compound; symmetry; case; method; remark; hole mass (harmonic mean over directions) [m_e]; expt.
InAl5N6; P3m1; applied [0001]–[11-20] shear of +1.8%; RPBE; -; 0.778; -
BaSrHf2O6; P4/mmm; -; GGA-PBEsol; doubtful; 1.203; -
ilmenite MgSnO3; -; -; GGA-PBE; -; 1.943; -
MoSeTe; P-6m2; -; GGA-PBEsol; doubtful; 0.768; -
39R-SiC; -; under uniaxial strain of +2.25% in the [0001] direction; r2SCAN+rVV10; -; 0.675; unstrained SiC (phase not stated): hole mass = 1 m_e (mean value)
K2TaSbO6; P4/mmm; -; r²SCAN; doubtful; 1.223; -
HfSn2SiO8; Pmmm; +1% isotropic strain within the (001) plane; rSCAN; -; 2.041; -
WMoS2Se2; P3m1; -; GFN1-xTB (tight binding); -; 0.697; -
Y2Al3BN6; Cm; pressure: 6 GPa; GGA-PBE; doubtful; 2.623; -
Zn3SSe2; P3m1; uniaxial ε_[1-100] = +1%, ε_⊥ = 0; PBE+D3(BJ); -; 0.275; -
CdMgO2; R-3m; -; PBE+D3(BJ); doubtful; 1.276; -
NaLiMg2F6; Amm2; at 10 GPa; GGA-PBEsol; -; 2.210; -
GaAl2As3; P3m1; -; MS2; -; 0.211; -
SrBiSe2F; -; two-dimensional (2D) nanosheet; LAK; -; 0.127; -
WMoS3Se; P3m1; (0001) biaxial strain, ε_∥ = +2%, ε_⊥ = 0; rev-vdW-DF2; -; 0.650; -
gamma-GaSe; R3m; -; DFT-LDA; -; 0.182; GaSe (phase not stated): hole mass = 0.5 m_e (density-of-states, approximate value, p-type, Hall constant)